Calculated properties

| compound | space group | method | remark | formation energy [eV/atom] | measured |
|---|---|---|---|---|---|
| tetragonal La2Zn2In | P4/mbm, tetragonal | r2SCAN+SOC | - | -0.48 | - |
| tetragonal RuIr2Co | I4/mmm, tetragonal | MACE-MPA-0 (machine-learned potential) | - | 0.01 | - |
| KCaBiI6 | P312 | r²SCAN | - | -1.39 | - |
| Fe3Co2Pt7Ni2 | P4/mmm | PBEsol | - | -0.14 | - |
| cubic Ca3SnSe4 | Pm-3m, cubic | vdW-DF3-opt2 | - | -1.74 | - |
| Hf3VN | Cmcm | PBEsol | - | -0.69 | - |
| rhombohedral IrRh4 | R-3m, rhombohedral | PET-OMAD-S (machine-learned potential) | - | -0.01 | - |
| hexagonal magnesia | P6_3mc, hexagonal | BLYP | - | -2.86 | MgO (Fm-3m): formation enthalpy = -601.7 kJ/mol, or -3.1181 eV/atom (298.15 K, coarse-grained) |
| Ti3Co2Au3 | P-62m | r²SCAN | - | -0.40 | - |
| cubic Cs2MnI6 | Fm-3m, cubic | PET-OMat-S (machine-learned potential) | - | -1.02 | - |
| rhombohedral LaB2C | R-3m, rhombohedral | HSE06 | doubtful: it includes the strain energy of another functional's geometry | -0.47 | - |
| monoclinic ordered Zr0.75Ti1.25Si | Pm, monoclinic | r²SCAN | - | -0.72 | - |